DFT results

formula, space group, case, functional, remark, result
Ga2Al2Ca, "P-3m1, No. 164", in the CaAl2Si2 lattice, PBEsol, doubtful, in-plane Drude plasma frequency 5.525 eV
fcc calcium, "Fm-3m, No. 225", "(111) plane strained biaxially by +2%, remaining dimensions unchanged", PBE+D4, doubtful, in-plane Drude plasma frequency 4.235 eV
Al2CaSi2, "P-3m1, No. 164", -, PBEsol, doubtful, in-plane Drude plasma frequency 2.589 eV
CaGe2, R-3m, on the lattice of CaSi2, PBEsol, doubtful, in-plane Drude plasma frequency 2.077 eV
Ti2ZrC3, I4/mmm, on the lattice of Ti2VC3, r2SCAN, doubtful, in-plane Drude plasma frequency 3.084 eV
rock salt yttrium arsenide, -, ε_biax = -3% in the (001) plane, PBEsol, doubtful, in-plane Drude plasma frequency 2.844 eV
BaSi2, P-3m1, on the lattice of CaSi2, PBEsol, doubtful, in-plane Drude plasma frequency 4.849 eV
3R-calcium disilicide, -, at p = 4 GPa, PBEsol, doubtful, in-plane Drude plasma frequency 2.225 eV
beta-LiAl, Fd-3m, +3% uniaxial strain along [111], r2SCAN, doubtful, in-plane Drude plasma frequency 2.456 eV
SrSi2, R-3m, -, r2SCAN, doubtful, in-plane Drude plasma frequency 1.600 eV
InBNSb, R3m, -, PBEsol, doubtful, "in-plane Drude plasma frequency 2.535 eV; bare c-axis plasma frequency ω_p,c 1.770 eV; ρλ along the c-axis 87.51 10⁻¹⁶ Ω m²"
Cu2AgRu, "I-4m2, No. 119", -, PBEsol, -, "in-plane Drude plasma frequency 2.850 eV; bare c-axis plasma frequency ω_p,c 2.892 eV; ρ_0λ averaged over transport directions 13.58 10⁻¹⁶ Ω m²; in-plane ρλ product 13.74 10⁻¹⁶ Ω m²; ρλ along the c-axis 13.25 10⁻¹⁶ Ω m²; ν_VRH 0.401"
YSi2, R-3m, -, r2SCAN, doubtful, in-plane Drude plasma frequency 4.890 eV